Computed values

| Formula | Space group | Method | Remark | Formation energy [eV atom⁻¹] | measured |
|---|---|---|---|---|---|
| TaNb₄VC₃ | Cm | GGA-PBEsol | - | -0.54 | - |
| InPd₄BiSb₂ | Cc | r²SCAN | - | -0.44 | - |
| K₂Cu₃Br₅ | C2/m | TPSS | doubtful: it includes the strain energy of another functional's geometry | -0.82 | - |
| Ca2Rh3P | R-3m | DFT-LDA | doubtful: it includes the strain energy of another functional's geometry | -0.77 | - |
| In₄C₃ | R-3m | SCAN | doubtful: it includes the strain energy of another functional's geometry | 0.91 | - |
| C₈H₁₀INO | P-1 | rVV10 | - | -0.28 | - |
| Zn4SSe3 | Pmm2 | PET-OMat-S+D3(BJ) (machine-learned potential) | - | -0.71 | - |
| CrNi₃As₂ | Ibam | PET-OMat-S (machine-learned potential) | - | -0.15 | - |
| GaAlB₂P₄ | P3m1 | r²SCAN | - | -0.27 | - |
| HfZrTaSe₆ | P3m1 | HSE06+D3(BJ) | doubtful: it includes the strain energy of another functional's geometry | -1.28 | - |
| Sc₄CoAg₂Ga | R-3m | HSE | - | -0.31 | - |
| PuPt3 | Pm-3m | GGA-PBEsol | doubtful | -0.35 | formation enthalpy -219 kJ/mol, or -0.568 eV/atom (298 K, Knudsen effusion mass spectrometry) |
| WLi₆ | Fm-3m | PET-OMAD-S (machine-learned potential) | - | 0.78 | - |
| Ti₂WAl | P4/mmm | GGA-PBEsol | - | -0.29 | - |
| MgHfTiAg | P4mm | RPA@r²SCAN | - | -0.06 | - |
| Sn4HgSeTe4 | I4mm | PET-OMAD-S (machine-learned potential) | - | -0.27 | - |